1. Ba2ScMoO6 (space group I4/mmm): r2SCAN+U calculated Eg^dir 0.76 eV
2. MoZn4In7Sn4Sb15Br (space group P1), (011) slab: r2SCAN+rVV10 specific surface energy 0.6 J m-2
3. CsCa3O (space group P4mm): DFT-PBEsol volume 42 A^3/atom
4. BiTi6S13Cl (space group P3): HSE06+D3 volume 19 A^3/atom
5. La6WN8 (space group Fm-3m): DFT-r2SCAN theoretical density 7.01 g/cc, energy above the convex hull of competing phases 170 meV/atom, E_coh per atom 5.98 eV atom⁻¹
6. Tl2WO6 (space group P321): DFT-HSE06 calculated Eg^dir 2.42 eV
7. ZrTe2 (zirconium ditelluride) (space group P-3c1): r2SCAN+D4 theoretical density 5.74 g/cc, energy above the convex hull of competing phases 20 meV/atom, density of states at the Fermi energy 0.18 per eV per atom [expt.: ZrTe2 (P-3m1): density = 6.38 g/cm³]
8. Zr4Ti3Ge2C6 (space group P6_3/mmc), (0001) slab: DFT-PBEsol work function φ 5.0 eV
9. CsSc2AsSe2 (space group P6_3/mmc): DFT-HSE06 calculated Eg^dir 1.97 eV
10. CuAlPo2 (space group I-42d): r2SCAN+rVV10 net magnetization 0.0 μB/atom
11. LiMgFeCr2VO8 (space group P-1): DFT-r2SCAN volume 10 A^3/atom
12. Pb2Lu2Bi4O11 (space group Cm): r2SCAN+U volume 17 A^3/atom
13. BeZn2Si3As6 (space group Pna2_1), (320) slab: DFT-r2SCAN specific surface energy 0.7 J m-2
14. TiZnSb (space group P4/nmm): DFT-r2SCAN net magnetization 0.0 μB/atom
15. GaAl31Sb38 (space group R3), (01-12) surface: r2SCAN+rVV10 specific surface energy 0.8 J m-2
16. Ga2Ge2S5 (space group Pna21), (100) surface: DFT-r2SCAN specific surface energy 0.4 J m-2
17. Mg8Cd15Zn8PdO32 (space group C2/m): r2SCANh net magnetization 0.0 μB/atom
18. CsBiTe2 (space group R-3m): r2SCAN+rVV10 theoretical density 6.14 g/cc, energy above the convex hull of competing phases -25 meV/atom, E_coh per atom 2.83 eV atom⁻¹
19. Na2MgNb4O8 (space group P2/m): DFT-r2SCAN shear elastic modulus 117 GPa, Young's modulus (Y) 285 GPa
20. Na2LiBa4AgTe4F4 (space group P-4m2): DFT-HSE06 calculated E_gap with SO coupling 2.04 eV
21. SrPbSiO5 (space group C2/c): DFT-r2SCAN theoretical density 6.09 g/cc, energy above the convex hull of competing phases 21 meV/atom, E_coh per atom 5.32 eV atom⁻¹
22. Rb4BeNb2Te8 (space group P-1): r2SCAN+rVV10 surface energy weighted by Wulff facet area fractions 0.19 J m-2, area fraction of the dominant facet family in the Wulff shape 29 %, flatness of the crystal's equilibrium form 1.13, crystal elongation from the Wulff construction 1.31, equilibrium crystal shape (ECS) sphericity Ψ 0.87, E_f of a 5 nm nanoparticle -0.720 eV atom⁻¹
23. Gd6MoO12 (space group R-3): DFT-r2SCAN volume 14 A^3/atom
24. Sc4ZrN4 (space group I4/m): DFT-r2SCAN crystal elongation from the Wulff construction 1, flatness of the crystal's equilibrium form 1.07, area fraction of the dominant facet family in the Wulff shape 64 %, surface energy weighted by Wulff facet area fractions 1.46 J m-2, E_f of a 5 nm nanoparticle -1.721 eV atom⁻¹, equilibrium crystal shape (ECS) sphericity Ψ 0.82